Simulation summary

PET-OMat-S (machine-learned potential) gives a Mo-for-Fe substitution in Zr₅Fe₂Pd (I4/mcm, No. 140) (1 in 8) a substitution energy of 0.82 eV.
DFT-HSE06 predicts that SrTl₃ (Pm-3m, No. 221) has a density of states within about 0.2 eV of the Fermi level of 0.546 states/eV per atom and a mean Fermi velocity of 9.541 10⁵ m/s.
DFT-r2SCAN predicts that a Li-for-Hg substitution (site 2 of 2) in MgHg₂ZnS₄ (P3m1, No. 156) (1 in 8) (remark: doubtful: the moment doesn't fit the electron count, so bands are partly filled on this k-mesh) has a net spin moment of the cell of 0.555 μB and a largest spin moment on one atom of 0.069 μB.
DFT-r2SCAN predicts that Sn substituting for Al (site 3 of 4) in Al4NP3 (Cm) (1 in 16) has a lattice constant a of 12.26 Å, a lattice constant b of 3.690 Å, a lattice constant c of 6.418 Å, a mean distance from the doped site to its nearest neighbour of 2.226 Å and a change in volume per atom of 1.697 %.
DFT-r2SCAN gives Ti₆CrMn₃Ir₂ (Amm2, No. 38) a volume of 14.0 Å³ per atom.
SevenNet-0 (machine-learned potential) gives the (10-10) surface of Mg6Ir2Ag (P-3m1) (7.9 Å film) a surface energy of 1.08 J/m².
MS2 gives Ti₃Ir₂PdZnIn₂ (Amm2, No. 38) (remark: doubtful: it includes the strain energy of another functional's geometry) a formation energy of -0.57 eV per atom.
SCAN gives Ru₅Ni₃ (P-6m2, No. 187) a density of states within about 0.4 eV of the Fermi level of 1.113 states/eV per atom.
DFT-PBEsol gives LaPd₃Sn (Imma, No. 74) a bulk modulus of 103 GPa.
AK13 predicts that an Au-for-Zn substitution (site 4 of 4) in Cd₄Zn₄Se₇Te (Pm, No. 6) (1 in 8) has a net spin moment of the cell of 0.999 μB and a largest spin moment on one atom of 0.231 μB.
DFT-PBEsol predicts that Rb₂NaMnO₄ (P2₁/m, No. 11) has a largest spin moment on one atom of 1.444 μB.
r2SCAN+SOC predicts that Y substituting for Ca in Ca2Pd9Sb4 (P-3m1) (16.7% Y) has a density of states within about 0.4 eV of the Fermi level of 0.457 states/eV per atom.
GW (G0W0 from r2SCAN) predicts that KLaS2 (R-3m) has a calculated smallest direct gap of 4.244 eV.
r2SCAN+rVV10 gives Co₂ZrSi₂ (I4/mmm, No. 139) a density of states within about 0.4 eV of the Fermi level of 0.483 states/eV per atom.
DFT-r2SCAN predicts that TaIrCu4 (F-43m) has a formation energy of -0.17 eV per atom.
DFT-HSE06 predicts that a Na-for-Ta substitution in D022 tantalum trialuminide (I4/mmm, No. 139) (1 in 9) has a substitution energy of 2.86 eV.